{"formula": "HZO (HfZrO4)", "sg": "Pc", "case": "point defect N(i), net spin 0 μB at charge +1 and 1 μB at charge 0", "xc": "DD-r²SCAN", "remark": "a lower electronic state was found; such values missed their lab check", "vertical photoionization energy for electron emission from charge state 0 [eV]": 5.68}